Task: estimate the DFT (r2SCAN) result for the Tc3Co (010) surface (Pmmn).
Answer: work function 4.82 eV

Q: What does DFT (r2SCAN) give for the (110) surface of Mn2NbGa (Fm-3m)?
A: The work function is 4.41 eV.

Task: estimate the DFT (r2SCAN) result for the Ni2ZnGe3 (111) surface (Pn-3m) (nonmagnetic calculation).
Answer: work function 4.62 eV

Task: estimate the DFT (r2SCAN) result for the (100) surface of B20 PtAl (P213).
Answer: work function 4.48 eV

Q: What does DFT (r2SCAN) give for the Y5Rh4 (010) surface (Pnma)?
A: The work function is 3.69 eV.

Q: What does DFT (r2SCAN) give for the Au5Al6O12 (10-10) surface (P-62m)?
A: The work function is 5.40 eV.

Q: What does DFT (r2SCAN) give for the HfTa2ZnC2 (10-10) surface (P63/mmc)?
A: The work function is 3.90 eV.

Q: What does DFT (r2SCAN) give for the (10-1) surface of Pt4SnSi3 (P21)?
A: The work function is 4.56 eV.

Task: estimate the DFT (r2SCAN) result for the Y3Si2 (10-10) surface (R-3).
Answer: work function 3.31 eV

Q: What does DFT (r2SCAN) give for the (12-32) surface of Sc2WAl3 (R-3m)?
A: The work function is 3.82 eV.

Task: estimate the DFT (r2SCAN) result for the Pd5Tl3 (100) surface (C2/c).
Answer: work function 4.17 eV

Q: What does DFT-PBEsol give for the cubic titanium trialuminide (221) surface?
A: The work function is 4.25 eV.